Computed values

[optB88-vdW//r2SCAN+rVV10] a-WO₃ surface (4.1 OH nm⁻²) representing the native oxide of tungsten, reaction O-H* + Ru(PhEt)(Et-chd) → O-Ru(PhEt)(Et-chd·H)* (Ru(PhEt)(Et-chd) = (1-ethyl-1,4-cyclohexadiene)(ethylbenzene)ruthenium), 1.46 nm² supercell (remark: r2SCAN+rVV10 missed its lab check on barriers; a higher saddle may lie on the way; a lower path may exist; an electron probably moves on adsorption; crowded by its periodic images; may be too low, as electrons probably enter the slab's coarsely sampled conduction band; one patch of a glass that a learned potential made; the adsorbed molecule is an ion): reaction barrier from the adsorbed state = 1.29 eV
[rev-vdW-DF2//r2SCAN+rVV10] otherwise hydrogen-covered germanium (001)-(2×1) surface, reaction Cl* + H* → HCl(g) (recombinative desorption) with one atom from each of two neighbouring top atoms that aren't dimerised (GeH-Cl and GeH-H), 2.56 nm² surface cell (remark: r2SCAN+rVV10 missed its lab check on barriers; a lower path may exist): activation energy barrier (Ea) = 1.69 eV, reverse barrier from the adsorbed products = 1.33 eV
[rev-vdW-DF2//r2SCAN+rVV10] amorphous SiO2 with 4.1 OH per nm², carrying the product of O-H* + Mo(C6H6)2 → O-Mo(C6H6)(C6H6·H)*, reaction Mo(C6H6)(C6H6·H)* + H2 → MoH(C6H6)(C6H6·H)* + H* (with that H on an atom that held the fragment, and then MoC12H14 leaves to the gas), 1.45 nm² supercell (remark: not checked against measurements; a lower path may exist; one patch of a glass that a learned potential made; the precursor's own reaction is doubtful; the slab has a lower form): reaction barrier from the adsorbed state = 0.68 eV, transition-state level, with the zero of energy at the separated reactants = 0.60 eV
[rev-vdW-DF2//r2SCAN+rVV10] otherwise hydrogen-covered silicon (110) surface, reaction SiH2CH3* → SiH* + CH4(g) (elimination from an adsorbed fragment; the group's CH3 leaves with one of its own H atoms) at two bonded surface atoms (Ge-SiH2CH3 and Ge-H), 1.25 nm² surface cell (remark: not checked against measurements): barrier height with respect to the start of the path = 2.58 eV, reverse barrier from the adsorbed products = 1.07 eV
[rev-vdW-DF2//r2SCAN+rVV10] β-Si3N4(0001) with 6.0 OH and 6.0 NH per nm², reaction O-H* + Ru(dmbd)(CO)3 → O-Ru(CO)3(dmbd·H)* (Ru(dmbd)(CO)3 = tricarbonyl(2,3-dimethylbutadiene)ruthenium), 1.50 nm² cell (remark: r2SCAN+rVV10 missed its lab check on barriers; the saddle may be that of another motion; the slab has a lower form): reaction barrier from the adsorbed state = 1.18 eV, transition-state level, with the zero of energy at the separated reactants = 0.64 eV
[RPBE//r2SCAN+rVV10] otherwise H-covered Si(001)-2×1, reaction SnH4(g) → SnH3* + H* (dissociative adsorption) at the two atoms of one dimer (bare Si and bare Si), 2.36 nm² cell (remark: r2SCAN+rVV10 missed its lab check on barriers; a lower path may exist): energy barrier measured from the adsorbed state = 0.02 eV, ΔE‡ measured from the infinitely separated reactants = -0.08 eV, ΔE‡_rev = 1.99 eV
[RPBE//r2SCAN+rVV10] hydroxylated monoclinic HfO2(001), with 7.6 bridging OH per nm², reaction O-H* + GaMe3 → O-GaMe2* + CH4 (first ligand exchange), 1.06 nm² supercell (remark: r2SCAN+rVV10 missed its lab check on barriers): reaction barrier with respect to the adsorbed initial state = 0.52 eV, energy of the activated complex with the isolated reactants taken as zero = 0.77 eV, reverse barrier from the adsorbed products = 1.14 eV, effective barrier with desorption included (largest climb from any state to a later one along the reaction path) = 0.77 eV
[optB88-vdW//r2SCAN+rVV10] OH-covered Cu₂O(100) (5.6 bridging OH per nm²), a model for native Cu oxide, reaction BuPO3H2 → O2P(OH)Bu* + H* (by O-H scission; BuPO3H2 = butylphosphonic acid), 1.43 nm² supercell (remark: r2SCAN+rVV10 missed its lab check on barriers; a lower path may exist): reaction barrier from the adsorbed state = 0.60 eV, transition-state level, with the zero of energy at the separated reactants = -0.98 eV
[ωB97M-V//r2SCAN+rVV10] a-Al₂O₃ with a surface OH coverage of 7.2 per nm², reaction C2F3O2* + H* → CF3COOH at a full inhibitor layer of CF3COOH (bound by CF3COOH + OH* → C2O2F3* + H2O; 3.6 per nm²), 1.11 nm² supercell (remark: r2SCAN+rVV10 missed its lab check on layers' densities and losses; one patch of a glass that a learned potential made; the slab has a lower form): kinetic barrier = 0.92 eV, reaction energy ΔE, products in the adsorbed state = 0.74 eV, reaction energy to the separated products = 1.65 eV, energy required to desorb the gaseous product = 0.92 eV
[r2SCAN+rVV10] bare Cu(111), reaction SiMe2(C2H4CF3)(NMe2) → C7H15F3NSi* + H* (by C-H scission; SiMe2(C2H4CF3)(NMe2) = (dimethylamino)dimethyl(3,3,3-trifluoropropyl)silane), 0.88 nm² cell (remark: this method missed its lab check on barriers; crowded by its periodic images): reaction barrier from the adsorbed state = 1.01 eV, transition-state level, with the zero of energy at the separated reactants = -0.12 eV
[HSE06-D3(BJ)//r2SCAN+rVV10] AlN(0001) with 3/4 ML NH₂ and 1/4 ML NH₃ on the top-layer Al atoms, reaction N-H* + MoO2Cl2 → N-MoOCl2(OH)*, 1.00 nm² supercell (remark: r2SCAN+rVV10 missed its lab check on barriers; a higher saddle may lie on the way; includes a surface proton's move; other bonds change too; the polar slab has an unscreened field): reaction barrier from the adsorbed state = 0.51 eV
[rev-vdW-DF2//r2SCAN+rVV10] amorphous TiO2 with 4.1 OH per nm², carrying the product of Ru(dmbd)(CO)3 → Ru(dmbd)(CO)2* + CO, reaction Ru(dmbd)(CO)2* + H2 → Ru(dmbd)(CO)2(H2) (which leaves the surface), 1.46 nm² cell (remark: not checked against measurements; one patch of a glass that a learned potential made): reaction barrier from the adsorbed state = 0.62 eV, transition-state level, with the zero of energy at the separated reactants = 0.43 eV, reaction energy with the products still adsorbed, referenced to the separated reactants = -0.11 eV, ΔE, separated reactants → separated products = 0.48 eV, energy required to desorb the gaseous product = 0.59 eV
[RPBE//r2SCAN+rVV10] Co(0001) with a terrace Cl coverage of 1.2 nm⁻², etch step *CoCl2 + *Cl → CoCl3(g) (the Co is an adatom, and takes Cl from the terrace), 0.84 nm² surface cell (remark: not checked against measurements; a higher saddle may lie on the way; the saddle may be that of another motion): forward activation energy = 0.55 eV, reverse barrier from the adsorbed products = 0.22 eV
[r2SCAN+rVV10] TiN(111), with a full layer of O in the places of the next N, and H on one O in three, reaction O-H* + MoO2Cl2 → O-MoO2Cl* + HCl (first ligand exchange), 0.93 nm² cell (remark: this method missed its lab check on barriers; the path was followed in a higher electronic state): energy barrier measured from the adsorbed state = 0.90 eV, ΔE‡ measured from the infinitely separated reactants = -0.33 eV, reverse barrier from an intermediate = 0.47 eV, overall reaction barrier, maximum energy rise from any state to a subsequent state, including product desorption = 0.97 eV
[rev-vdW-DF2//r2SCAN+rVV10] bare Mo(110), reaction MoO2Cl2 → MoO2Cl2* (between the inhibitors) at a full inhibitor layer of butylamine (bound by BuNH2 → C4H10N* + ½ H2; 5.9 per nm²), less one molecule per cell,, 1.54 nm² cell (remark: not checked against measurements; the adsorbed precursor is ionized, so this holds only at about one per cell; the inhibitors move aside, over an unknown barrier; the top may be a constrained point on the way into the layer): reaction barrier from the adsorbed state = 1.35 eV
[r2SCAN+rVV10] otherwise H-saturated 4H-SiC(0001̄), reaction Al(CH3)3(g) → Al(CH3)2* + CH3* (dissociative adsorption) at two neighbouring top atoms (bare C and bare C), 0.98 nm² surface cell (remark: this method missed its lab check on barriers; a spin crossing wasn't calculated; no saddle was found; the barrier from the intact adsorbed state is unknown): barrier height with respect to the start of the path = 0.00 eV
[r2SCAN+rVV10] amorphous Si2N2O with 1.7 NH2, 3.4 OH and 3.4 NH per nm², reaction GeH4 → GeH3* + H* (with the H going to the surface's N or O, opening one of the surface's Si-N bonds), 1.18 nm² cell (remark: this method missed its lab check on barriers; an unconfirmed saddle; its edge-sharing tetrahedra may be unusually reactive; one patch of a glass that a learned potential made; the slab has a lower form): reaction barrier from the adsorbed state = 1.82 eV, transition-state level, with the zero of energy at the separated reactants = 1.53 eV